DFT results

[r2SCAN+U] monoclinic sodium magnesium nickel fluoride (Na2MgNiF6) (space group Pc, monoclinic): largest atomic moment = 1.75 μB, magnetisation = 0.00 T, lead of parallel spins over the best other order = -15 meV per magnetic atom
[r²SCAN] monoclinic silver copper platinum oxide (Ag5CuPt2O8) (space group P2/m, monoclinic): largest atomic moment = 0.50 μB, magnetisation = 0.02 T, size of the spin polarisation at Fermi level = 45 %, lead of parallel spins over the best other order = 18 meV per magnetic atom
[r²SCAN] Sr2La3Sb3As (space group P63/mcm): largest atomic moment = 0.07 μB, magnetisation = 0.03 T, size of the spin polarisation at Fermi level = 62 %, lead of parallel spins over the best other order = 4 meV per magnetic atom
[r²SCAN] monoclinic lithium hafnium vanadium oxide (Li2HfV2O5) (space group C2/m, monoclinic): largest atomic moment = 2.02 μB, magnetisation = 0.00 T, lead of parallel spins over the best other order = -313 meV per magnetic atom
[r²SCAN] Ba2LaFe3O9 (space group P-3m1): largest atomic moment = 3.60 μB, magnetisation = 0.00 T, lead of parallel spins over the best other order = -61 meV per magnetic atom
[r²SCAN] tetragonal yttrium vanadium germanide (YVGe) (space group I4/mmm, tetragonal): largest atomic moment = 0.18 μB, magnetisation = 0.00 T, size of the spin polarisation at Fermi level = 0.0 %, lead of parallel spins over the best other order = -8 meV per magnetic atom
[r2SCAN+U] Mn2VO4 (space group Imma): largest atomic moment = 4.08 μB
[GGA-PBE] tetragonal potassium sodium molybdenum fluoride (K2NaMoF6) (space group I4/m, tetragonal): largest atomic moment = 1.69 μB, magnetisation = 0.22 T, lead of parallel spins over the best other order = 0.0 meV per magnetic atom
[r²SCAN] tetragonal calcium vanadium oxide (Ca5V4O9) (space group I4/mmm, tetragonal): largest atomic moment = 2.15 μB, magnetisation = 0.00 T, lead of parallel spins over the best other order = -168 meV per magnetic atom
[r²SCAN] Zr3SbH (space group P63/mmc): largest atomic moment = 0.06 μB, magnetisation = 0.07 T, size of the spin polarisation at Fermi level = 3 %
[HSE] Ba3PtC2 (space group R-3): largest atomic moment = 0.02 μB, magnetisation = 0.01 T
[r²SCAN] Ti5In3 (space group P4/mmm): largest atomic moment = 0.73 μB, magnetisation = 0.00 T, size of the spin polarisation at Fermi level = 0.0 %